Calculated properties

We ran ωB97X-D3(BJ) on the transition state of the gas-phase ligand exchange SiHCl3 + In(CH3)3 → SiCl3CH3 + InH(CH3)2 (singlet path) and found that its forming In–H bond length is 2.03 Å and its Mayer bond order of the developing indium–hydrogen bond is 0.20.

When the product complex for the gas-phase ligand-exchange reaction SiH₂I₂ + In(CH₃)₃ → SiHI₂CH₃ + InH(CH₃)₂ (spin singlet) is calculated with ωB97X-D3(BJ), the In-H internuclear distance for the bond formed in going from reactants to products is 1.75 Å and the Mayer bond index of the In-H bond that the reaction creates is 0.88.